Calculations on rhombohedral NiPt(BO3)2 (space group R-3) (T = 300 K) with r2SCAN+U yield a median mean free path Λ of thermal energy carriers of 110 nm, a median group velocity v_g of the heat carriers of 3.6 km/s and a median relaxation time of heat-carrying phonons of 27 ps.

With r2SCAN+rVV10, we obtain for triclinic K2SnSe3 (space group P-1) (T = 300 K) a lattice thermal conductivity along the a axis of 0.61 W m⁻¹ K⁻¹, a phonon thermal conductivity along b of 0.59 W m⁻¹ K⁻¹ and a phonon thermal conductivity parallel to c of 0.67 W m⁻¹ K⁻¹.

With r2SCAN meta-GGA, we obtain for hexagonal HfPdAs (space group P-62m) an rms atomic displacement of hafnium per Cartesian direction at 0 K of 0.034 Å, an rms atomic displacement of palladium per Cartesian direction at 0 K of 0.040 Å and an rms atomic displacement of arsenic per Cartesian direction at 0 K of 0.039 Å.

Calculations on rhombohedral CaMgIn4S8 (space group R3m) with r2SCAN + spin-orbit coupling (remark: The undoped crystal's own electrons and holes change the coefficient by 10 μV/K or more up to 10¹⁸ per cm³ at 900 K, and the second set's often at heavier doping and lower temperature too. Those values hang on the gap, and on giving electrons and holes the same relaxation time. r2SCAN usually makes a gap too narrow. HSE06 gives these bands a gap of 1.52 eV) yield a conductivity-to-relaxation-time ratio (undoped, a direction, 600 K) of 0.00020 ×10¹⁸ per Ω m s, a conductivity-to-relaxation-time ratio (undoped, a direction, 900 K) of 0.014 ×10¹⁸ per Ω m s, an undoped electrical conductivity over relaxation time along the c axis at 600 K of 0.00022 ×10¹⁸ per Ω m s and an undoped electrical conductivity over relaxation time along the c axis at 900 K of 0.016 ×10¹⁸ per Ω m s.

With r2SCAN meta-GGA, we obtain for Mg2Pb (space group Fm-3m) a vibrational free energy at 50 K of 27 meV per atom, a vibrational free energy at 100 K of 22 meV per atom, a vibrational free energy at 200 K of 0.0 meV per atom, a vibrational free energy at 298 K of -33 meV per atom, a vibrational free energy at 600 K of -179 meV per atom and a vibrational free energy at 1000 K of -431 meV per atom.

With r2SCAN+rVV10, we obtain for trigonal RbMgScCl6 (space group P-31c) (T = 300 K) a median group velocity of heat-carrying phonons along the direction of highest thermal conductivity of 1.6 km/s and a median lifetime of heat-carrying phonons along the direction of highest thermal conductivity of 2.5 ps.

With r2SCAN+U, we obtain for orthorhombic MgFe2O4 (space group Cmcm) (T = 300 K) an intragranular κ_lat along the a axis (grain size 100 nm) of 5.4 W m⁻¹ K⁻¹, a lattice contribution to the thermal conductivity along b within one grain of size 100 nm of 3.3 W m⁻¹ K⁻¹ and a lattice thermal conductivity κ_L of an individual 100 nm crystallite along the c axis of 3.2 W m⁻¹ K⁻¹.

Calculations on orthorhombic Gd2TiO5 (space group Pnma) with r2SCAN meta-GGA yield an average linear CTE at 100 K of 3.2 ppm/°C, an average linear CTE at 200 K of 6.1 ppm/°C, an average linear CTE at 300 K of 7.4 ppm/°C, an average linear CTE at 400 K of 8.0 ppm/°C, an average linear CTE at 500 K of 8.4 ppm/°C and an average linear CTE at 700 K of 8.7 ppm/°C.